Calculated properties

1. InAl2P3 [P3m1, trigonal], at 3 GPa: DFT (r2SCAN) ΔV/V -3.332 %
2. InBN2 [P-4m2, tetragonal], at 1.5 GPa: DFT (r2SCAN) ΔV/V -0.665 %
3. NbCo3Al2 [P4/mmm, tetragonal], at 10 GPa: DFT (r2SCAN) ΔV/V -4.300 %
4. CuPt-ordered GaAlAs2, at 2 GPa: DFT (r2SCAN) ΔV/V -2.517 %
5. La3LuO6 [P3m1], at 15 GPa: hybrid DFT (HSE06) ΔV/V -9.507 %
6. α-oxygen, at 3 GPa: HSE06+D3 ΔV/V -24.91 %
7. Al3B4N7 [R3m], at 5 GPa: DFT (r2SCAN) ΔV/V -1.758 %
8. Ta3Tl [P4/mmm, tetragonal], at 1.5 GPa: DFT (r2SCAN) ΔV/V -0.872 %
9. Sn6STe5 [P-3m1], at 1 GPa: DFT (r2SCAN) ΔV/V -2.097 %
10. ZnAlBO4 [I-4], at 4 GPa: DFT (r2SCAN) ΔV/V -2.376 %
11. Al3PAs2 [I-4m2, tetragonal], at 3 GPa: DFT (r2SCAN) ΔV/V -3.382 %
12. rhombohedral tungsten(IV) sulfide, at 1 GPa: r²SCAN+D3(BJ) ΔV/V -2.023 %
13. CdI2-type hafnium(IV) sulfide, at 2 GPa: HSE06+D3 ΔV/V -6.549 %
14. tetragonal lanthanum orthovanadate, at 1.5 GPa: DFT (r2SCAN) ΔV/V -1.278 %
15. GeF4 [I-43m], at 6 GPa: HSE06+D3 (remark: doubtful: two programs disagree under rVV10) ΔV/V -24.18 %
16. AsAt3 [R-3, rhombohedral], at 6 GPa: HSE06+D3 ΔV/V -24.95 %
17. BCl [P42/nmc, tetragonal], at 1.5 GPa: HSE06+D3 ΔV/V -15.41 %
18. BaLuO6Br [P312, trigonal], at 9 GPa: DFT (r2SCAN) ΔV/V -9.179 %
19. Ga2AlN3 [I-4m2, tetragonal], at 10 GPa: DFT (r2SCAN) ΔV/V -4.412 %
20. Zr3S5Te [P3m1, trigonal], at 1.5 GPa: r²SCAN+D3(BJ) ΔV/V -4.115 %
21. InGa2AlO6 [R-3, rhombohedral], at 2.5 GPa: DFT (r2SCAN) ΔV/V -1.307 %
22. H4GeNCl3 [R3, rhombohedral], at 0.5 GPa: HSE06+D3 ΔV/V -4.517 %
23. MgCdSSe [P3m1, trigonal], at 4 GPa: DFT (r2SCAN) ΔV/V -6.201 %
24. GeSiC2 [P-6m2, hexagonal], at 1.5 GPa: r²SCAN+D3(BJ) ΔV/V -4.537 %